formula	case	method	remark	result
α-cristobalite SiO2(101) surface with 4.9 NH2 groups per nm²	etch step (*O)3Si(NH2) + HF(g) + HF(g) → (*O)2SiF(NH2) + *OH + HF(g) (HF breaking the Si-O back bond, with a second HF as the proton's relay), 1.63 nm² supercell	HSE06-D3(BJ)//r2SCAN+rVV10 with a CCSD(T) cluster correction	not checked against measurements; the surface is metastable, as it has a lower form	ΔE_ads of the co-adsorbed reactant pair (negative if favorable) -1.28 eV; overall reaction energy (isolated reactants to isolated products) 0.47 eV; energy of the adsorbed products relative to the separated reactants -0.09 eV
β-Si3N4(0001) with NH2 at 6.0 × 10¹⁴ cm⁻² and NH at 6.0 × 10¹⁴ cm⁻²	reaction N-Zr(NEtMe)3* + NH3 + NH3 → N-Zr(NH2)(NEtMe)2* + HNEtMe + NH3 (co-reactant's ligand exchange; following N-H* + Zr(NEtMe)4 → N-Zr(NEtMe)3* + HNEtMe; the grafted Zr is bonded to one NH and one NH2 of the surface), 1.50 nm² surface cell	RPBE//r2SCAN+rVV10	not checked against measurements; includes a rearrangement of the surface	pre-reaction co-adsorption energy of both molecules, negative if bound -0.20 eV